DFT results

We ran r²SCAN molecular dynamics on the recoil ejection of Hf from the surface of rearranged form of bare monoclinic HfO2(001), then modified (added HCl: 0.9 per nm²) (kick along the outward normal to Hf, 5 Hf-O and 1 Hf-Cl bonds to the surface, 1.97 Å below the highest atom, 1.06 nm² cell at 0 K, one trajectory at 17.58 eV recoil) (remark: may be off, as the trajectory didn't conserve energy well) and found that its angle of its flight from the normal (as the HfClO2 comes clear) is 22 degrees, its kinetic energy of its lateral motion (as the HfClO2 comes clear) is 0.30 eV, its kinetic energy of its rotation and vibration (as the HfClO2 comes clear) is 1.61 eV, its kinetic energy of the slab (as the HfClO2 comes clear) is 1.11 eV and its largest displacement in the slab (as the HfClO2 comes clear) is 2.35 Å.

We ran r²SCAN molecular dynamics on the recoil ejection of Br from the surface of clean Al(111) + 3.6 Br/nm² (one trajectory with 3.5 eV imparted along the outward normal to the topmost atom, Br, held to the surface by 1 Br-Al bond, 0.83 nm² surface cell at 0 K) and found that its angle of its flight from the normal (as the BrAl comes clear) is 5 degrees, its kinetic energy of its lateral motion (as the BrAl comes clear) is 0.00 eV, its kinetic energy of its rotation and vibration (as the BrAl comes clear) is 0.75 eV, its kinetic energy of the slab (as the BrAl comes clear) is 0.13 eV and its largest displacement in the slab (as the BrAl comes clear) is 0.22 Å.